DFT results

We ran MACE-MPA-0 (machine-learned potential) on the N_i^{0} defect in MnPt7Ge2Bi2 (space group I4/mmm, No. 139) (24-atom supercell, elemental reference states) and found that its formation enthalpy is 2.01 eV.
When a neutral V vacancy (site 3 of 7) in V13Pd3 (space group Amm2) (32-atom cell, Pd-rich) is calculated with r²SCAN, the formation enthalpy is 2.84 eV.
We ran rev-vdW-DF2 on a neutral S vacancy (next to 3 W) in NbW3S4Se4 (space group P-6m2) (36-atom cell, from the pure elements) and found that its formation enthalpy is 3.69 eV.
When the Al_i^{0} defect in In4AlP4Sb (space group Cm, No. 8) (30-atom supercell, elemental reference states) is calculated with PET-OMat-S (machine-learned potential), the formation enthalpy is 1.70 eV.
When the V_Ni^{0} defect (next to 4 Mo and 8 Pt) in MoPt4Ni3 (space group C2/m, No. 12) (32-atom supercell, elemental reference states) is calculated with r²SCAN, the formation enthalpy is 1.20 eV.
When the V_P^{0} defect (site 2 of 4) in Ta3NbP4 (space group Pmm2, No. 25) (32-atom supercell, elemental reference states) is calculated with r2SCAN+rVV10 (remark: doubtful: it includes the strain energy of another functional's geometry), the formation enthalpy is 4.55 eV.
We ran GGA-PBEsol on the Ag_Al^{0} defect (5-fold site) in BaAgAl3 (space group I4mm, No. 107) (25-atom supercell, elemental reference states) and found that its formation enthalpy is 0.12 eV.
When a neutral Mo vacancy (next to 7 Mo and 7 Nb) in Nb3Mo4 (space group R3m) (28-atom cell, Mo-rich) is calculated with MS-B86bl (remark: doubtful: it includes the strain energy of another functional's geometry), the formation enthalpy is 4.65 eV.